Computed values

MEAM (force field) run on Co6Cu (R-3m), +1% biaxial strain in the (0001) plane finished: E(ε) − E(0) = 2.377 meV atom⁻¹, mean in-plane stress σ_∥ (positive = tensile) = 3.324 GPa
SCAN run on SrPbSn2O6 (I-42m, tetragonal), +2% uniaxial strain along [001] finished: calculated E_g = 1.72 eV
DFT (PBE) run on hexagonal Y2O2S (P-3m1), -1% biaxial strain in the (11-20) plane finished: cell length a = 3.784 Å, length of lattice vector c = 6.552 Å, D_calc = 4.898 g/cm3, nearest-neighbor distance averaged over all atoms = 2.379 Å, distance from sulfur to the closest atom in its first coordination shell = 2.853 Å, longest center-to-vertex distance in the S coordination polyhedron = 2.877 Å [experiment: unstrained Y2O2S (P-3m1): a = 3.79, c = 6.596 Å; unstrained Y2O2S (trigonal, P-3m1): density = 4.86 g/cm³ (293 K)]
PET-OMAD-S (machine-learned potential) run on In5AlN6 (Cm, monoclinic), +0.75% uniaxial strain along [100] finished: E(ε) − E(0) = 0.409 meV atom⁻¹, σ_uniaxial (tensile > 0) = 1.204 GPa